Computed values

With rev-vdW-DF2, we obtain for the reaction RhCp(CO)2* → Rh(CO)2* + (Cp)* on Rh(211) precovered with 7.9 NH per nm² (1.78 nm² cell) (remark: this method missed its lab check on clean surfaces' barriers; the clean surface's value is doubtful) a change in apparent activation energy relative to the clean surface, both measured from the gas phase of 2.55 eV.
Calculations on the dissociation of adsorbed SiH₃N(CH₃)₂ into adsorbed SiH₂N(CH₃)₂ and H on the Si-terminated C54-TiSi₂(111) surface precovered with 1.7 C₆H₆/nm² (slab cell with a surface area of 1.82 nm²) with rev-vdW-DF2 (remark: this method missed its lab check on clean surfaces' barriers; the clean surface's cell may differ in width) yield a change in apparent activation energy relative to the clean surface, both measured from the gas phase of 0.00 eV.
Calculations on the reaction Ni(CH2CHCH2)(Cp)* → Ni(CH2CHCH2)* + (Cp)* on Ni/Si-terminated NiSi(111) precovered with 5.2 Cl per nm² (slab cell with a surface area of 1.16 nm²) with r2SCAN+rVV10//rev-vdW-DF2 (remark: the same calculation in rev-vdW-DF2 missed its lab check on clean surfaces' barriers; the saddle has no imaginary mode on a rigid slab; the layer rearranges into a higher form than its reference, and a lower one may exist; the search may have missed a lower arrangement of the layer; the clean surface was searched harder than the layer; DFT didn't follow the whole path; it binds differently on the clean surface; the clean surface's value is doubtful) yield a change in apparent activation energy relative to the clean surface, both measured from the gas phase of 1.58 eV.
With r2SCAN+rVV10//rev-vdW-DF2, we obtain for the reaction Ir(EtCp)(chd)* → Ir(chd)* + (EtCp)* on Ir(211) precovered with 7.7 NH per nm² (1.82 nm² cell, chd: 1,3-cyclohexadiene) (remark: the same calculation in rev-vdW-DF2 missed its lab check on clean surfaces' barriers; it binds differently on the clean surface) a change in apparent activation energy relative to the clean surface, both measured from the gas phase of 3.31 eV.
With r2SCAN+rVV10//rev-vdW-DF2, we obtain for the reaction Co(CO)3(NO)* → Co(CO)3* + NO* on Al/Co-terminated CoAl(110) precovered with 14.3 Al per nm² (0.91 nm² cell) (remark: the same calculation in rev-vdW-DF2 missed its lab check on clean surfaces' barriers; the surface itself rearranges; only an estimate, as no saddle converged; the slab's lower magnetic state isn't used; the clean surface's value is doubtful) a change in apparent activation energy relative to the clean surface, both measured from the gas phase of 0.38 eV.
With optB88-vdW//rev-vdW-DF2, we obtain for the reaction Mo(PhMe)2* → Mo(cyclo[C(CH2)CHCHCHCHCH])(PhMe)* + H* on Mo(110) precovered with 9.1 O per nm² (slab cell with a surface area of 1.75 nm²) (remark: the same calculation in rev-vdW-DF2 missed its lab check on clean surfaces' barriers; the barrier may be too high, as the path starts above the reactants' lowest state; the layer rearranges into a higher form than its reference, and a lower one may exist; it binds differently on the clean surface; the clean surface's cell may differ in width) a change in apparent activation energy relative to the clean surface, both measured from the gas phase of 1.11 eV.
With r2SCAN+rVV10//rev-vdW-DF2, we obtain for CH₃OH(a) → CH₃O(a) + H(a) on Ru(0001) precovered with 0.6 p-cymene/nm² (1.59 nm² cell, cymene: p-cymene) (remark: the same calculation in rev-vdW-DF2 missed its lab check on clean surfaces' barriers; the clean surface's cell may differ in width) a change in apparent activation energy relative to the clean surface, both measured from the gas phase of 0.00 eV.
Calculations on the reaction Ni(CH2CHCH2)(Cp)* → Ni(CH2CHCH)(Cp)* + H* on Si-terminated NiSi2(111) precovered with 15.6 Ni per nm² (slab cell with a surface area of 1.15 nm²) with optB88-vdW//rev-vdW-DF2 (remark: the same calculation in rev-vdW-DF2 missed its lab check on clean surfaces' barriers; it binds differently on the clean surface) yield a change in apparent activation energy relative to the clean surface, both measured from the gas phase of -0.67 eV.
With optB88-vdW//rev-vdW-DF2, we obtain for TaI* decomposition into Ta* and I* on the Al-terminated (110) surface of Al₃Ta precovered with 9.3 C atoms per nm² (slab cell with a surface area of 1.4 nm²) (remark: the same calculation in rev-vdW-DF2 missed its lab check on clean surfaces' barriers; the layer has a lower arrangement that the search missed; the surface itself rearranges; counts from the reactant's rearranged layer; the search may have missed a lower arrangement of the layer; may include a further rebuilding of the surface) a change in apparent activation energy relative to the clean surface, both measured from the gas phase of -2.25 eV.
Calculations on the reaction Cu(hfac)(cod)* → Cu(cyclo[CH₂CH₂CHCHCH₂CHCHCH])(hfac)* + H* on Al-terminated θ-CuAl₂(001) precovered with 1.6 CH₃CH(CH₂)CH₃ per nm² (1.83 nm² cell, cod: 1,5-cyclooctadiene, hfac: hexafluoroacetylacetonate) with r2SCAN+rVV10//rev-vdW-DF2 (remark: the same calculation in rev-vdW-DF2 missed its lab check on clean surfaces' barriers; the layer has a lower arrangement that the search missed; the clean surface's value is doubtful; it binds differently on the clean surface) yield a change in apparent activation energy relative to the clean surface, both measured from the gas phase of -0.29 eV.
Calculations on the splitting of surface-bound SiH₂I₂ into surface-bound SiH₂I and I on the Co/Si-terminated (100) face of CoSi already carrying 4.3 PF₃ adsorbates per square nanometer (slab cell with a surface area of 1.17 nm²) with RPBE//rev-vdW-DF2 (remark: only an estimate, as no saddle converged; it binds differently on the clean surface) yield a change in apparent activation energy relative to the clean surface, both measured from the gas phase of 3.67 eV.
With optB88-vdW//rev-vdW-DF2, we obtain for the reaction NiCp(NO)* → Ni(NO)* + (Cp)* on Al/Ni-terminated NiAl(110) precovered with 10.7 H per nm² (0.94 nm² cell) (remark: the same calculation in rev-vdW-DF2 missed its lab check on clean surfaces' barriers; the barrier may be too high, as the path starts above the reactants' lowest state; the saddle has no imaginary mode on a rigid slab; the layer rearranges into a higher form than its reference, and a lower one may exist; the clean surface was searched harder than the layer) a change in apparent activation energy relative to the clean surface, both measured from the gas phase of 1.81 eV.
Calculations on the step SiH₂I₂* → SiHI₂* + H* on Cl-precovered CsCl-type RuSi(110) (Ru/Si termination, 7.2 Cl nm⁻²) (slab cell with a surface area of 0.97 nm²) with r2SCAN+rVV10//rev-vdW-DF2 (remark: the same calculation in rev-vdW-DF2 missed its lab check on clean surfaces' barriers; the surface itself rearranges; the layer rearranges into a higher form than its reference, and a lower one may exist; it binds differently on the clean surface; the clean surface's value is doubtful) yield a change in apparent activation energy relative to the clean surface, both measured from the gas phase of 2.00 eV.
Calculations on the surface reaction SiH₂I₂_ad → SiHI₂_ad + H_ad on Si-terminated MoSi₂(112) (tetragonal phase) in the presence of 8.1 coadsorbed Cl per nm² (slab cell with a surface area of 1.24 nm²) with RPBE//rev-vdW-DF2 (remark: the layer has a lower arrangement that the search missed; the surface itself rearranges; the layer rearranges into a higher form than its reference, and a lower one may exist; may include a further rebuilding of the surface; the clean surface was searched harder than the layer; it binds differently on the clean surface) yield a change in apparent activation energy relative to the clean surface, both measured from the gas phase of 2.84 eV.
With r2SCAN+rVV10//rev-vdW-DF2, we obtain for the surface reaction SiH₃CH₃_ad → SiH₂CH₃_ad + H_ad on Si-terminated WSi₂(112) (tetragonal phase) in the presence of 12.9 coadsorbed O per nm² (slab cell with a surface area of 1.24 nm²) (remark: the same calculation in rev-vdW-DF2 missed its lab check on clean surfaces' barriers; the surface itself rearranges; may include a further rebuilding of the surface; it binds differently on the clean surface) a change in apparent activation energy relative to the clean surface, both measured from the gas phase of 0.69 eV.
Calculations on SiH₂Cl₂* → SiHCl₂* + H* on the Si-terminated CoSi₂(111) surface with 1.8 PF₃/nm² preadsorbed (slab cell with a surface area of 1.12 nm²) with RPBE//rev-vdW-DF2 (remark: the clean surface's value is doubtful) yield a change in apparent activation energy relative to the clean surface, both measured from the gas phase of 0.27 eV.